First-principles data

The Vac_Sr^× defect (site 3 of 3) in triclinic Sr3Ga3N5 in P-1, triclinic (44-atom host supercell) was studied in PBEsol+D3, where its total spin magnetic moment of the cell equals 1.986 μB and its largest atomic spin magnetic moment equals 0.553 μB.
Within optB86b-vdW+U, the Cu_W defect in scheelite-type BaWO4 in I4_1/a, tetragonal (doped with 25% copper) is found to have a total spin magnetic moment of the cell of 5 μB and a largest atomic spin magnetic moment of 0.986 μB.
Within DFT-PBEsol, N substituting for O (site 8 of 8) in MgCd3Zn4O8 in Pm (1 in 16) is found to have a total spin magnetic moment of the cell of 1 μB and a largest atomic spin magnetic moment of 0.473 μB.
The Be_Al defect in ZnAl2O4 spinel in Fd-3m, cubic (1 of 8 replaced) was studied in DFT-r2SCAN (remark: doubtful: the moment doesn't fit the electron count, so bands are partly filled on this k-mesh), where its total spin magnetic moment of the cell equals 0.841 μB and its largest atomic spin magnetic moment equals 0.095 μB.
The As_S defect (5-fold site) in orthorhombic Y2S3 in Pnma, orthorhombic (doped with 4.17% arsenic) was studied in DFT-r2SCAN, where its total spin magnetic moment of the cell equals 1 μB and its largest atomic spin magnetic moment equals 0.457 μB.
Within DFT-PBEsol, Re substituting for Mg (site 1 of 2) in Mg2SiO4 in P-3m1 (1 in 8) is found to have a total spin magnetic moment of the cell of 0.999 μB and a largest atomic spin magnetic moment of 0.893 μB.
Within DFT-PBEsol, the Fe_Mn defect in monoclinic Cs2MnCl4 in C2/m, monoclinic (1 of 4 replaced) is found to have a total spin magnetic moment of the cell of 0.997 μB and a largest atomic spin magnetic moment of 4.333 μB.
Within DFT-PBEsol, V substituting for Zr in ZrTaO4 in P-1 (1 in 6) (remark: doubtful) is found to have a total spin magnetic moment of the cell of 2.474 μB.
Within DFT-r2SCAN, the Vac_I^× defect (site 2 of 2) in rhombohedral Na2TlSbI6 in R3, rhombohedral (30-atom host supercell) is found to have a total spin magnetic moment of the cell of 1 μB and a largest atomic spin magnetic moment of 0.500 μB.
The Lu_Nb defect in ferroelectric LiNbO3 (1 of 8 replaced) was studied in Hartree-Fock, where its total spin magnetic moment of the cell equals 2 μB and its largest atomic spin magnetic moment equals 0.885 μB.
C substituting for P (site 1 of 2) in MgSb2P2O10 in P1 (1 in 6) was studied in optB88-vdW, where its total spin magnetic moment of the cell equals 0.998 μB and its largest atomic spin magnetic moment equals 0.263 μB.
Within DFT-r2SCAN, the He_i^× defect in cubic LiTl2FeF6 in Fm-3m, cubic (30-atom host supercell) is found to have a total spin magnetic moment of the cell of 15 μB and a largest atomic spin magnetic moment of 4.161 μB.